DFT results

Crystal & Symmetry & Case & Functional & Remark & Density of states within about 0.2 eV of the Fermi level [states/eV per atom] \\
\hline
yttrium copper phosphide (YCu$_4$P$_2$) & P4$_2$/mnm & (001)-oriented surface, 3.7 Å thick & HISS & - & 0.393 \\
Sr2Ag2In & C2/c & (010) surface, 12.2 Å film & mBEEF & - & 0.697 \\
La6RhCo2 & P-31m & (11-20) surface, 10.4 Å film & HISS & - & 0.751 \\
intermetallic Pt$_4$CuSn (100) surface & C2/m & 8.8 Å thick & DFT (r2SCAN) & - & 0.648 \\
barium aluminum germanide (BaAl$_2$Ge$_2$) & I4/mmm & - & DFT (r2SCAN) & doubtful: it relaxed to a cell whose proportions differ from the given one's by over 8% & 0.181 \\
intermetallic Pt$_3$CuAl$_2$ & P4/mmm & - & DFT (r2SCAN) & - & 0.305 \\
intermetallic TiNiAl$_2$ (11$\bar{2}$0) surface & P3m1 & 7.0 Å thick & hybrid DFT (HSE06) & - & 0.476 \\
intermetallic Nb$_3$WMo$_2$ (010) surface & Cm & 9.6 Å thick & hybrid DFT (HSE06) & - & 0.779 \\
intermetallic SrNi$_4$Ga$_2$ (101) surface & I4/mcm & 13.1 Å thick & hybrid DFT (HSE06) & - & 0.477 \\
SnCuAg₂Se₄ & I4̄2m & (100) slab, 5.7 Å film & DFT (LDA) & - & 0.560 \\
intermetallic Mg$_2$Ga$_2$Al$_3$ (100) surface & C2/m & 4.7 Å thick & vdW-DF-cx & - & 0.395 \\
intermetallic Mg$_3$Zn$_2$In (110) surface & P4/mmm & 9.2 Å thick & LDA (VWN) & doubtful & 0.477 \\
PtGeSb (001) surface & P2$_1$/c & 5.8 Å thick & DFT (LDA) & - & 0.223 \\
intermetallic Mg$_2$Sc$_2$Pt$_3$ (11$\bar{2}$0) surface & R$\bar{3}$m & 9.1 Å thick & DFT (PBEsol) & - & 0.539 \\
niobium selenide (Nb$_2$Se) & P4/nmm & free-standing 2D crystal, 1 ML & r²SCAN+D3(BJ) & - & 0.613 \\
intermetallic Y$_2$Al (010) surface & Pnma & 7.6 Å thick & BEEF-vdW & - & 1.313 \\
Ti2SnN & P63/mmc & (11-20) surface, 6.3 Å film & r²SCAN+SOC & - & 0.469 \\
Nb8Fe & Fmmm & (010) surface, 4.8 Å film & DFT (PBEsol) & - & 1.212 \\
ScZrSnC & P-6m2 & (11-20) surface, 5.0 Å film & DFT (LDA) & - & 0.845 \\
intermetallic Au$_2$AgZn$_4$ (0001) surface & R$\bar{3}$m & 20.7 Å thick & hybrid DFT (HSE06) & - & 0.242 \\
orthorhombic PtSi (001) surface & - & 11.8 Å thick & DFT (LDA) & - & 0.299 \\
Cs2PdAuO4 & Amm2 & - & BLYP & - & 0.746 \\
intermetallic BaGa (100) surface & I4/mmm & 14.6 Å thick & hybrid DFT (HSE06) & - & 0.796 \\
intermetallic Sc$_2$PdCu$_2$ (100) surface & P4/mbm & 13.7 Å thick & HSEsol & - & 0.529 \\